Calculated properties

MgBi₂O₄ (#12), P = 4.5 GPa
functional: HSE
me*: 0.67 mₑ

Y₆ScBN₈ (#10)
functional: MACE-MPA-0 (machine-learned potential)
lowest q = 0 optical phonon frequency ν_opt (minus sign if imaginary): -715.9 1/cm

W₃Se₂Te₄ (#156), uniaxially strained by +1.6% along [1-100], zero transverse strain
functional: LDA
remark: doubtful: the gap is so narrow that the bands may be inverted
direction-averaged hole mass mh (harmonic mean): 0.634 mₑ

Hf₄TaN₄ (#87)
functional: HSE
calculated Eg: 0.00 eV

K2NiPbO4 (P2/m), spins ferromagnetic
functional: r2SCAN+rVV10
volume per atom: 13.8 Å3/atom

La2Sc6SbAs7 (Imm2)
functional: SevenNet-l3i5 (machine-learned potential)
lowest q = 0 optical phonon frequency ν_opt (minus sign if imaginary): 71.51 1/cm

ordered Rb₂Al₂.₅In₀.₅ (#44), (001) in-plane biaxial strain of +1%
functional: MACE-MPA-0 (machine-learned potential)
volume per atom: 33.8 Å3/atom

Hf3InN (Pm-3m)
functional: GGA-PBEsol
spectral reflectance at 589 nm: 42.48 %
n(589 nm): 3.901
k (589 nm): 1.763
n(193 nm): 1.688
k (193 nm): 2.050

ordered ScAs₀.₅Sb₀.₅ (#166)
functional: r²SCAN
heat of formation: -1.35 eV atom⁻¹

Zr₂WSi₂ (#127)
functional: HSE12s
volume per atom: 16.8 Å3/atom

HgMnSeTe (#156), at the lattice parameters of HgZnSeTe
functional: GGA-PBEsol
net magnetization: 1.23 Bohr magnetons per atom

Sc₅RhPt₄ (#123)
functional: HSE
DOS within ~0.2 eV of EF: 0.380 states/eV per atom